Calculated properties

LDA gives Nb2AlC MAX phase (P63/mmc) (at 3 GPa) a density of states within about 0.2 eV of the Fermi level of 0.399 states/eV per atom.

PBE+U gives Sr6Mn2Mo3O18 (P1) a lattice constant a of 5.603 Å, a lattice constant b of 5.640 Å and a lattice constant c of 13.99 Å.

PBE gives tetragonal BiCl6Cs2Li (P4/mmm, tetragonal) an energy of formation of -1.74 eV/atom.

PBEsol gives Ti2NbVO8 (Pmmm) a density of states within about 0.4 eV of the Fermi level of 0.417 states/eV per atom, a spin polarisation near the Fermi level of 60.72 % and a largest spin moment on one atom of 1.012 μB.

HSE06@PBE gives orthorhombic LiNa3S4Zn2 (Imm2, orthorhombic) a computed band gap of 2.58 eV.

PBE+D3(BJ) predicts that NbW3S3Se5 (Cm) (-1.5% uniaxial strain along [001], other dimensions held) has an energy relative to the unstrained cell of 2.804 meV/atom and a uniaxial stress, positive in tension of -3.144 GPa.

LDA gives a sheet of GeSe6Sn2 (+6% biaxial strain in its plane) an ionization energy of 6.50 eV.

PET-OMat-S (machine-learned potential) predicts that tetragonal ditantalum silicide (I4/mcm, tetragonal) (+1.5% biaxial strain in the (100) plane) has a volume of 16.5 Å³/atom.